Calculated properties

La₃Pd₂Au₃ (space group #63)
functional: DFT (r2SCAN)
formation energy: -0.91 eV per atom

Zr₈N₃O₂ (space group #12)
functional: DFT (PBEsol)
density of states within about 0.4 eV of the Fermi level: 0.524 states/eV per atom

β-MoSi₂ (space group #180), Sn_Si defect, 16.7% Sn
functional: r2SCAN+SOC
theoretical gap between filled and empty levels: 0.000 eV

Co₂Cu₂Al (space group #166)
functional: DFT (r2SCAN)
remark: without LO-TO splitting
highest zone-center phonon: 408 cm⁻¹

rock salt InP (space group #225), Pd_In defect, 1 in 16
functional: DFT (r2SCAN)
substitution energy: -0.07 eV

Ta4Rh5In (space group P4/mmm)
functional: DFT (PBEsol)
lowest optical phonon at the zone centre (negative if imaginary): 45.62 cm⁻¹

MgPt2Zn2Ga2 (space group R-3m), Al substituting for Pt, 1 in 8
functional: DFT (PBEsol)
substitution energy: 1.98 eV

Ru₄Co, (0001)-oriented slab, about 11 Å thick ({111} on the underlying cubic axes), with Fe for the outermost Ru
functional: hybrid DFT (HSE06)
remark: doubtful
work function: 4.41 eV

Cd₃Hg₃S₅Te (space group #156), Al_Hg defect (site 3 of 3), 1 in 9
functional: DFT (LDA)
remark: doubtful
net spin moment of the cell: 0.000 μB
largest spin moment on one atom: 0.000 μB

KAs₂ (space group #12)
functional: MACE-MPA-0 (machine-learned potential)
formation energy: -0.33 eV per atom
lab value: KAs2 (phase not stated): formation enthalpy -127.2 kJ/mol (298 K)

Zr₃S₂Te₄ (space group #156)
functional: rVV10
elastic constant C33: 41.20 GPa
elastic constant C44: 11.08 GPa
Poisson's ratio (Hill average): 0.252

CaCuSn (space group #189)
functional: vdW-DF3-opt2
remark: doubtful: it includes the strain energy of another functional's geometry
formation energy: -0.43 eV per atom

YPdAs₂ (space group #12), Ni_Pd defect, 1 in 8
functional: DFT (r2SCAN)
remark: doubtful: the cells may differ in a second way, such as a distortion that only some of them made, so their differences needn't come from the stated change
density of states within about 0.4 eV of the Fermi level: 0.573 states/eV per atom

Sr₂CuFeO₃S (space group #129), Y_Sr defect (9-fold site), 25% Y
functional: DFT (r2SCAN)
density of states within about 0.4 eV of the Fermi level: 0.175 states/eV per atom
spin polarisation near the Fermi level: -69.36 %
net spin moment of the cell: 8.629 μB
largest spin moment on one atom: 3.595 μB

CdHgSSe (space group P3m1), (11-20) surface, 4.2 Å film
functional: hybrid DFT (HSE06)
electron affinity: 3.63 eV

MgAg2Zn (space group Fm-3m), Au substituting for Mg, 1 in 8
functional: r2SCAN+SOC
remark: doubtful
substitution energy: 0.60 eV

Zr₂Ta₂WC₅ (space group #12), Hᵢ⁰ defect, 30-atom cell
functional: DFT (r2SCAN)
largest shift of a host atom: 0.156 Å

(010)-oriented RhCoCuAl₃ surface (space group #38), 10.4 Å film
functional: hybrid DFT (HSE06)
work function: 4.84 eV

(110)-oriented Mg₃AuZn₂ surface (space group #123), 4.7 Å film
functional: hybrid DFT (HSE06)
remark: doubtful: it includes the strain energy of another functional's geometry
surface energy: 0.73 J/m²

(100)-oriented GaAl₂PSb₂ surface (space group #44), 4.2 Å film
functional: hybrid DFT (HSE06)
electron affinity: 3.50 eV

(112̄0)-oriented In₃Ga₂P₂Sb₃ surface (space group #160), 6.5 Å film
functional: hybrid DFT (HSE06)
theoretical smallest direct gap: 0.949 eV

(110)-oriented Ta₅Mo₄Pt surface (space group #123), 9.1 Å film
functional: DFT (r2SCAN)
surface energy: 2.67 J/m²

HCuOF (space group #14), Zn_Cu defect, 1 in 8
functional: vdW-DF-C09
net spin moment of the cell: 1 μB
largest spin moment on one atom: 0.579 μB

Ba₂SiO₂S₂ (space group #11)
functional: MACE-MPA-0+D3(BJ) (machine-learned potential)
lowest optical phonon at the zone centre (negative if imaginary): 46.01 cm⁻¹